## rhombohedral K2MnHf3S8 [R3m]
r2SCAN+rVV10 results
3p-projected electron count per K site in the occupied bands: 6.0
occupied K 3p band center relative to the valence band maximum: -14.08 eV
3d-projected electron count per Mn site in the occupied bands: 5.3
occupied Mn 3d band center relative to the valence band maximum: -2.64 eV
5d-projected electron count per Hf site in the occupied bands: 2.6
3p-projected electron count per S site in the occupied bands: 4.8

## NbNiTe5 [Cmcm]
r2SCAN+rVV10 results
absorption cross section per particle volume (C_abs/V) for a small sphere immersed in water, 400 to 700 nm: 15 μm²/μm³
absorption cross section per particle volume (C_abs/V) for a small sphere immersed in water, 700 to 1350 nm: 5.8 μm²/μm³

## chalcopyrite MgGeP2
DFT-r2SCAN results
electron band mass: 0.43 m0

## SrRh6GeAs3 [P-6m2]
DFT-r2SCAN results
remark: metallic, and in good metals electrons carry most of the heat
Pugh's ductility index (B/G): 2.51
speed of sound (longitudinal): 5.36 km/s
shear sound velocity: 2.74 km/s
mean sound velocity v_m: 3.07 km/s
θ_D: 364 K
κ_ph,min: 0.96 W m⁻¹ K⁻¹